Calculated properties

According to MVS, rhombohedral CuScTe2 in R3m has a mh* (harmonic average over directions) of 0.625 m0.
According to r2SCAN, tetragonal AlGaTaZn in I-4m2 has a softest optical mode frequency at q = 0 (negative if unstable) of 109.2 cm-1, a basal-plane resistivity due to electron-phonon scattering at 300 K of 15.72 μΩ-cm, a ρc (phonon-limited, 300 K) of 13.65 μΩ-cm, a total EPC strength λ of 0.271 and an electronic mean free path ℓ at 300 K of 11.06 nm.
According to TASK, tetragonal CdK2S4Sn in I-42m has a mh* (harmonic average over directions) of 1.266 m0.
According to HSE06, tetragonal HK2RbTe in P4/mmm has an enthalpy of formation of -0.76 eV/atom.
According to rev-vdW-DF2, CdI2-type HfSe2 (under uniaxial strain of -1.6% in the [1-100] direction) has an elastic strain energy of 2.412 meV/atom and a uniaxial stress (+ tensile, − compressive) of -1.946 GPa.
According to HSE06, cubic CdPd in Pm-3m (with the lattice vectors of PdIn) (remark: without LO-TO splitting) has a maximum zone-center phonon frequency (no LO-TO splitting) of 152 cm-1.
According to LDA, monoclinic CdN6 in C2 (under uniaxial strain of -1.2% in the [100] direction) has an elastic strain energy of 0.248 meV/atom and a uniaxial stress (+ tensile, − compressive) of -0.527 GPa.
At the PBEsol level, trigonal AsIn6P3Sb2 in P3m1 shows a volume of 28.8 Å3/atom.